Task: estimate the transition-state theory on HSE06-D3(BJ)//r²SCAN+rVV10 result for the ligand transfer F* + AlCl(CH3)2 → CH3* + AlFCl(CH3), which hands CH3 to a top Si atom (originally bonded to 3 O and 1 F) on a-SiO2 with an areal fluorine density of 4.1×10¹⁴ cm⁻² (1.45 nm² surface cell) (remark: r2SCAN+rVV10 missed its lab check on barriers; a higher saddle may lie on the way; one patch of a glass that a learned potential made).
Answer: log10 r (r in s⁻¹ per free site) from the gas phase at 1 Torr, 150 °C -7.4, log10 r (r in s⁻¹ per free site) from the gas phase at 1 Torr, 250 °C -6.1, log10 r (r in s⁻¹ per free site) from the gas phase at 1 Torr, 350 °C -5.2, log10 of the kinetic constant in s⁻¹ for the adsorbed molecule passing over the barrier at 150 °C -4.4, log10 of the kinetic constant in s⁻¹ for the adsorbed molecule passing over the barrier at 250 °C -1.5 and log10 of the kinetic constant in s⁻¹ for the adsorbed molecule passing over the barrier at 350 °C 0.5

Task: estimate the r²SCAN-D4//ωB97X-D3(BJ) result for the gas-phase ion-pair formation e⁻ + C6H5Cl → C6H4Cl⁺ (SMILES Clc1[c]cccc1) + H⁻ + e⁻ (parent molecule: chlorobenzene) (remark: not checked against measurements).
Answer: thermochemical threshold at 0 K 12.66 eV

Task: estimate the r²SCAN+rVV10 result for the ligand transfer F* + Si(CH3)4 → CH3* + SiF(CH3)3, which hands CH3 to a top Si atom (originally bonded to 3 N and 1 F) on β-Si3N4(0001) with F and NH coverages of 6.0 and 6.0 nm⁻², respectively (1.50 nm² surface cell).
Answer: Bader charge of the reacting F atom at the transition state -0.87 e and Bader charge of the reacting C atom at the transition state -0.67 e

Task: estimate the scalar-relativistic ωB97M-V result for an isolated neutral H–Ir atom pair (lowest-energy state found, with respect to the isolated atoms) (remark: not checked against measurements).
Answer: potential energy of interaction with the atoms 0.3 Å apart 513.0 eV, potential energy of interaction with the atoms 0.35 Å apart 353.0 eV and potential energy of interaction with the atoms 0.4 Å apart 249.9 eV

Task: estimate the harmonic transition-state theory on optB88-vdW//rev-vdW-DF2 result for SiH2F2(a) → SiHF2(a) + H(a) on the Rh(111) facet (remark: the same calculation in rev-vdW-DF2 missed its lab check on barriers; it probably has a faster way to split; no saddle was found on the path; a reactant or product has no intact minimum).
Answer: log10 of the backward rate constant in site⁻¹ s⁻¹ at 300 °C and unit coverages 2.4

Task: estimate the HSE06+D3(BJ)//r²SCAN+rVV10 result for a 4-atom Bi cluster on bare AlN(10-10) (unreacted with the surface) (remark: the same calculation in r2SCAN+rVV10 missed its lab check).
Answer: energy of the heaped or upright form less the flat-lying form 1.14 eV

Task: estimate the r²SCAN ΔSCF result for a W atom (bonded to 1 O at 2.04 Å and 10 W at 2.71 to 3.18 Å; bonded to the added O; 4.4 Å into the electrode from the electrode's outer plane) at interstitial O (3.5 Å into the electrode from the electrode's outer plane) in a stack of W(110)/m-HfO2(010)/W(110) (+5.6 O/nm²) (remark: atoms' shifts narrowly missed their lab check; one small model of the interface).
Answer: W 4f7/2 binding energy relative to the Fermi level, calibrated to one measured line 31.32 eV and ΔEB(W 4f) relative to the electrode-interior average without the defect 0.22 eV

Task: estimate the r²SCAN on r²SCAN+rVV10 geometries result for a Cl atom (bonded to Al of the surface) of reacted AlMe2Cl (split into C2H6Al (on Al and O) and Cl (on Al)) on bare a-Al2O3 (coverage 0.90 × 10¹⁴ cm⁻²) (remark: one small patch, and a learned potential made the glass; other products may be lower).
Answer: ground-state Bader charge of Cl -0.81 e, q_Bader(Cl) with the core hole (hole charge included) 0.00 e and adsorbate Bader electron gain in the core-hole state (overstates charge transfer) 0.15

Task: estimate the r²SCAN on HSE06 geometries result for Mn on Hf's site in monoclinic HfO2 in P21/c (charge -1, spin 2, about C1 symmetry, nucleus: Mn with 6 O at 1.88 to 2.26 Å, part of the defect and with the most spin).
Answer: site spin magnetisation (Voronoi-cell integration) 3.795 electrons

Task: estimate the LDA result for wurtzite AlN:O with 12.5% anion-site substitution and 4.17% of cation sites vacant for charge compensation (fully relaxed Al46N42O6 supercell).
Answer: ε11^S (static, ⊥ c) 7.65 and static relative permittivity εr along c at constant strain 10.22

Task: estimate the a mean-field microkinetic model on r²SCAN+rVV10//rev-vdW-DF2 (worse than guessing on published processes) result for Mo deposition on Mo(110) by thermal ALD (first pulse Mo((CH3)3CN)2(N(CH3)2)2, second pulse N2H4) (doses: 10 Pa for 2 s then 100 Pa for 10 s, with 5 s purges) (remark: this model missed its lab check; the model has no sink for the precursor's carbon, so any that stays limits growth; saturation is unsure, as dense layers rebuild the surface; no growth of Mo, with solid C favoured; that may be false, as this functional puts deposition too far uphill; not yet steady).
Answer: net number of Mo atoms deposited per unit area per cycle at 200 °C 0.00 atoms/nm²

Q: What does r²SCAN+rVV10 give for AlMe3 adsorbed on hydroxylated rutile SnO2(110), with 4.7 terminal OH and 4.7 bridging OH per nm² (adsorbed without dissociation, 0.78/nm²) (remark: at best metastable, as a reacted form is lower in r2SCAN+rVV10)?
A: The shortest Al_ads–O_surf bond distance is 1.90 angstrom and the largest change in Al-C bond length on adsorption is 0.043 angstrom.